Calculated properties

* Ni2O(PO4) [I41/amd], (001) face, top layer half a plane of Ni, then 2 O: r2SCAN outer atoms move out from slab middle (Ni) -0.52 Å
* palladium thiophosphate (0001) [P-3m1], top layer S, then P: r2SCAN+rVV10 outer atoms move out from slab middle (S) 0.00 Å
* LaAu (100) [Pnma], top layer La, then Au: r2SCAN outer atoms move out from slab middle (La) -0.22 Å
* RbBiSiS4 (10-2) [P21/c], top layer Bi, then 2 S: r2SCAN+rVV10 outer atoms move out from slab middle (Bi) -0.33 Å
* Zr3NbC4 (0001) [R-3m], top layer half a plane of Nb, then C: r2SCAN outer atoms move out from slab middle (Nb) -0.29 Å
* Y4ScRh5 (001) [P4/mmm], top layer half a plane of Rh, then Y, Rh, Y, Rh and Sc: r2SCAN outer atoms move out from slab middle (Rh) -0.48 Å
* TeF4 [P212121], (103) surface, ending in half a plane of F over F (out of TeF3), half a plane of Te2F2, TeF2 (out of TeF3), 2 F, 2 F, half a plane of F and 2 F: r2SCAN+rVV10 outer atoms move out from slab middle (F) 0.00 Å
* K2HgO2 [I4/mmm], (101) surface, ending in K over O: r2SCAN outer atoms move out from slab middle (K) -0.13 Å
* PtSe (102) [P42/mmc], top layer half a plane of Pt, then PtSe2: r2SCAN outer atoms move out from slab middle (Pt) -2.10 Å
* Ba3MgPtO6 (11-20) [R-3c], top layer 2 Ba, then 2 O: r2SCAN outer atoms move out from slab middle (Ba) -0.15 Å
* Sr2ZnHfS5 [Cmc21], (010) surface, ending in half a plane of S over Zn, S, Sr, Sr, S, S and Hf: r2SCAN outer atoms move out from slab middle (S) 0.01 Å
* Ca2Sn2S5 [Cmc21], (100) surface, ending in Ca2Sn2S5 over Ca2Sn2S5: r2SCAN+rVV10 outer atoms move out from slab middle (Ca) -0.40 Å
* orthorhombic SrIrO3 (010), top layer half a plane of Ir, then O: r2SCAN outer atoms move out from slab middle (Ir) -0.26 Å
* magnesium hydroxide fluoride (100) [Pnma], top layer F, then Mg: r2SCAN outer atoms move out from slab middle (F) -0.06 Å
* Chevrel-type CdMo6S8 (11-20), top layer S, then S: r2SCAN outer atoms move out from slab middle (S) 0.04 Å
* C13H13AgN4O3S (-111) [P-1], top layer H (out of C2H), then O (out of OH), half a plane of C2H2, H (out of OH), 2 C (out of C2H) and H: r2SCAN+rVV10 outer atoms move out from slab middle (H) 0.10 Å
* Y3Zn3Al2 (100) [Cmcm], top layer Y3Zn3Al2, then Y3Zn3Al2: r2SCAN outer atoms move out from slab middle (Y) -0.05 Å, outer atoms move out from slab middle (Al) 0.06 Å
* Cs2MgCl4 (100) [Pnma], top layer Cs, then 2 Cl, Cl, Mg and Cs: r2SCAN+rVV10 outer atoms move out from slab middle (Cs) 0.03 Å
* KLi2BO3 (100) [Pnma], top layer K, then O: r2SCAN outer atoms move out from slab middle (K) -0.39 Å
* CaNi5Si2 (100) [Immm], top layer CaNi5Si2, then CaNi5Si2: r2SCAN outer atoms move out from slab middle (Ca) 0.16 Å, outer atoms move out from slab middle (Si) 0.08 Å
* SiAsSe3 (10-17) [R-3], top layer Se, then Se (out of SiSe), Si (out of SiSe), Se, As and Se: r2SCAN+rVV10 outer atoms move out from slab middle (Se) -0.26 Å
* BaP4Te2 (001) [Pnma], top layer Te, then P, P, BaTe and 2 P: r2SCAN+rVV10 outer atoms move out from slab middle (Te) -0.14 Å
* Sr4AlNbO8 [P21/c], (102) surface, ending in O over Nb: r2SCAN outer atoms move out from slab middle (O) 0.38 Å
* La3Nb2N5Se2 [I4/mmm], (103) surface, ending in half a plane of La over Se: r2SCAN outer atoms move out from slab middle (La) -0.44 Å
* TiV2N [P4/nmm], (001) surface, ending in TiN over V: r2SCAN outer atoms move out from slab middle (N) 0.08 Å, outer atoms move out from slab middle (Ti) -0.15 Å
* Sr2Mg(BO3)2 [C2/m], (001) surface, ending in Sr over 2 O: r2SCAN outer atoms move out from slab middle (Sr) -0.14 Å
* SrMg4Pd [Pmma], (101) surface, ending in half a plane of Mg over Sr: r2SCAN outer atoms move out from slab middle (Mg) -0.12 Å
* ordered Mg0.75Cd0.25O (010) [Pmn21], top layer MgCdO, then O: r2SCAN outer atoms move out from slab middle (Mg) -0.25 Å, outer atoms move out from slab middle (Cd) -0.20 Å, outer atoms move out from slab middle (O) -0.10 Å
* Sr2GaWO6 [P21/c], (10-2) surface, ending in half a plane of Ga over O: r2SCAN+U outer atoms move out from slab middle (Ga) 0.04 Å
* KPdPS4 (001) [P42/mnm], top layer half a plane of K, then S: r2SCAN+rVV10 outer atoms move out from slab middle (K) -0.26 Å
* Rb2UO2Cl4·2H2O (1-10) [P-1], top layer O, then H: r2SCAN outer atoms move out from slab middle (O) -0.17 Å
* ThAu2In (100) [Fm-3m], top layer half a plane of Au, then ThIn: r2SCAN outer atoms move out from slab middle (Au) -0.33 Å